## monoclinic HfO2 (space group P21/c), Ba on Hf's site next to Ta on Hf's site
HSE06 results
remark: the host may rearrange around Ba_Hf–Ta_Hf(+1); the host may rearrange around Ba_Hf(0)
complex binding energy for (Ba_Hf-Ta_Hf)^1+ from Ba_Hf^0 + Ta_Hf^1+ (> 0 is attractive): 0.29 eV